Simulation summary

Formula & Method & Net Bader charge on the adsorbate [e] & Work function change on adsorption (one adsorbate per 1.2 nm²) [eV] & Highest harmonic wavenumber of the adsorbate [cm-1] \\
\hline
Mo(OH)* on Mo(111) & rev-vdW-DF2 & -0.40 & -0.12 & 3641 \\